Calculated properties

FeGa (R-3m, #166), (11-20) slab, outermost layer 2 Ga, subsurface Fe₂Ga₂ by r2SCAN → mean of the two principal surface stresses (tension positive) 2.7 N/m
TaMoC (P4/nmm, #129), (100) slab, outermost layer TaMoC, subsurface TaMoC by r2SCAN → mean of the two principal surface stresses (tension positive) 2.7 N/m
MnZr2Se4 (C2/m), (001) surface, ending in Se over Zr by r2SCAN → mean of the two principal surface stresses (tension positive) 0.4 N/m
spinel nickel cobalt sulphide, (110) slab, outermost layer a half-occupied layer of S, subsurface a half-occupied layer of Co, a half-occupied layer of S and NiCoS₂ by r2SCAN → mean of the two principal surface stresses (tension positive) 0.4 N/m
FeNi₈ (I4/mmm, #139), (110) slab, outermost layer 3 Ni, subsurface FeNi₂ by r2SCAN → mean of the two principal surface stresses (tension positive) 2.0 N/m
SrLaI4 (C2/c), (110) surface, ending in SrI over I by r2SCAN+rVV10 → mean of the two principal surface stresses (tension positive) 0.2 N/m
TbCo₄B (P6/mmm, #191), (10-11) slab, outermost layer a half-occupied layer of Tb, subsurface Co by r2SCAN → mean of the two principal surface stresses (tension positive) 0.9 N/m
B27 iron monoboride, (210) slab, outermost layer B, subsurface Fe by r2SCAN → mean of the two principal surface stresses (tension positive) 4.5 N/m
vanadium hemicarbide (P-3m1, #164), (0001) slab, outermost layer V, subsurface C by r2SCAN → mean of the two principal surface stresses (tension positive) 0.2 N/m
Ca₅Zn₂In (I4/mcm, #140), (001) slab, outermost layer a half-occupied layer of In, subsurface 2 Ca by r2SCAN → mean of the two principal surface stresses (tension positive) -0.2 N/m
NH4AsO2 (P21/c), (10-2) surface, ending in H over N by r2SCAN+rVV10 → mean of the two principal surface stresses (tension positive) 0.5 N/m
CaPdF₄ (I4/mcm, #140), (100) slab, outermost layer 2 F, subsurface CaPd by r2SCAN → mean of the two principal surface stresses (tension positive) 0.4 N/m
CuAu-type NbIr, (101) slab, outermost layer NbIr, subsurface NbIr by r2SCAN → mean of the two principal surface stresses (tension positive) 4.2 N/m
Zr₃P (P4₂/n, #86), (110) slab, outermost layer 2 Zr, subsurface ZrP by r2SCAN → mean of the two principal surface stresses (tension positive) 1.6 N/m
LaRhF₆ (R-3, #148), (01-12) slab, outermost layer F, subsurface 2 F by r2SCAN → mean of the two principal surface stresses (tension positive) 1.4 N/m
VMo₂O₆ (P4₂/mnm, #136), (100) slab, outermost layer 3 O, subsurface VMo₂ by r2SCAN → mean of the two principal surface stresses (tension positive) -0.6 N/m
Sc₂ZrN (Immm, #71), (001) slab, outermost layer Sc, subsurface ZrN by r2SCAN → mean of the two principal surface stresses (tension positive) 1.0 N/m
Pd7Ga3 (C2/m), (11-2) surface, ending in Pd2Ga over Pd by r2SCAN → mean of the two principal surface stresses (tension positive) 1.9 N/m
SrNiGe₃ (I4mm, #107), (100) slab, outermost layer SrNiGe₃, subsurface SrNiGe₃ by r2SCAN → mean of the two principal surface stresses (tension positive) 1.7 N/m
MgCd₃Te₄ (P-43m, #215), (100) slab, outermost layer a half-occupied layer of Cd, subsurface 2 Te by r2SCAN+rVV10 → mean of the two principal surface stresses (tension positive) 0.1 N/m
Ca₂Pd₂Sb (C2/c, #15), (001) slab, outermost layer a half-occupied layer of Sb, subsurface Ca by r2SCAN → mean of the two principal surface stresses (tension positive) 0.9 N/m
manganese disilicide (P4/mmm, #123), (100) slab, outermost layer a half-occupied layer of Si, subsurface Mn by r2SCAN → mean of the two principal surface stresses (tension positive) -1.3 N/m
Sc4Rh2Pd (R-3m), (0001) surface, ending in Sc over Rh by r2SCAN → mean of the two principal surface stresses (tension positive) 2.0 N/m
potassium tetrabromogallate (R3c, #161), (11-20) slab, outermost layer a half-occupied layer of Br, subsurface a half-occupied layer of Br and K by r2SCAN+rVV10 → mean of the two principal surface stresses (tension positive) 0.2 N/m